Compound  Symmetry  System  Theory  Remark  Result
Hf2RhAl3(10-11) surface  R-3m  top layer Hf, then Al and, on the other side, top layer RhAl2, then Hf  r²SCAN  -  averaged surface energy E_surf 1.94 J m-2; mean tensile surface stress τ (in-plane average) 1.8 N/m
MnMoTeO6(001) surface  P21212  top layer 2 O, then Mo  r2SCAN+U+rVV10  -  cleavage energy E_cl 34.7 meV/Å²; average surface stress (f_xx + f_yy)/2 (positive in tension) 0.1 N/m
MgHgZn2S4(102) surface  I-42m  top layer MgHgZn2S4, then MgHgZn2S4, from the bulk band edges  r²SCAN  -  conduction band minimum below the vacuum level 4.22 eV
corundum-type Mg4Nb2O9  -  dysprosium incorporated on the magnesium sublattice, Wyckoff position 4d (1/3, 2/3, 0.31)  r2SCAN with HSE06 band edges  further charges may be stable  no-phonon line energy for hole trapping by the defect in charge state 0 4.33 eV; relaxation energy for hole capture in charge state 0 1.08 eV; average phonon energy ⟨ħω⟩ for hole trapping at a defect of charge 0 76 meV; lower bound on the HR factor for hole capture at charge 0 14.2; crossing-point barrier for nonradiative multiphonon hole capture by the center in charge state 0 2.44 eV; emission peak energy for radiative hole capture in charge state 0 3.25 eV
Ca3Ga2P4  C2/c  (110) surface, ending in Ca over P  r²SCAN  -  surface energy per unit area 0.82 J m-2
Gd8Sn3O8(100) surface  C2/m  top layer half a layer of Sn, then O  r²SCAN  -  surface energy per unit area 0.98 J m-2
Ni7PtSi8  P-1  dilute P solute  r²SCAN  it replaces Si  E_sol at the solubility limit 0.52 eV; solute misfit volume 0.0 Å³ per solute atom
rocksalt BaSe(100) surface  -  top layer BaSe, then BaSe  r2SCAN+rVV10  -  surface energy per unit area 0.44 J m-2
α-AlAsO4  -  silicon incorporated on the arsenic sublattice, in the growth regime where the defect forms most readily  r2SCAN with HSE06 band edges  further charges may be stable  energy of formation for net charge 0 with the electron chemical potential at the VBM 1.57 eV; energy of formation for net charge -1 with the electron chemical potential at the VBM 4.41 eV
Ba2SiTe4(001) surface  P21/m  top layer Ba, then Te, from the bulk band edges  HSE  -  ionisation energy 4.18 eV
CrB-type WB  -  Al in dilute solid solution  r²SCAN  it replaces W; with a chemical potential of -0.35 eV for the replaced atom  heat of solution with respect to the pure elemental solute 0.33 eV
CaCu5-type ThFe5(10-11) surface  -  top layer Fe, then Fe and Fe and, on the other side, top layer ThFe2, then Fe  r²SCAN  -  averaged surface energy E_surf 2.06 J m-2; mean tensile surface stress τ (in-plane average) 1.1 N/m
Ca3Al2O6  I4/mmm  oxygen monovacancy, Wyckoff position 8g (0, 0.5, 0.08)  DD-RSH-CAM  -  (2+/+) CTL above the VBM 4.16 eV; (2+/+) CTL below the CBM 1.72 eV; (+/0) CTL above the VBM 4.29 eV; (+/0) CTL below the CBM 1.60 eV; (0/-) CTL above the VBM 4.80 eV; (0/-) CTL below the CBM 1.08 eV
foordite (SnNb2O6)  -  small hole polaron  r²SCAN  -  trapping energy 0.26 eV; energy level above the valence band maximum 0.93 eV; structural distortion energy ΔE_dist 0.67 eV; migration barrier 0.09 eV
BaSnS3(112) surface  Pnma  top layer 2 S, then 2 S and Sn  r2SCAN+rVV10  -  surface energy per unit area 0.57 J m-2
Ti3V2O9  C2/c  (20-1) surface, ending in O over TiO, O and V2O, from the bulk band edges  HSE  -  conduction band minimum below the vacuum level 4.45 eV